Simulation summary

Crystal, Space group, Functional, Bulk modulus [GPa]
intermetallic LaCu6Ag6, "Immm, No. 71", r²SCAN, 110
LiCaUF8 (lithium calcium uranium fluoride), "I-4, No. 82", r²SCAN+U, 48
Fe5Al4Si, P4/mmm, r²SCAN, 159
intermetallic La7Ni3, "P6_3mc, No. 186", r²SCAN, 42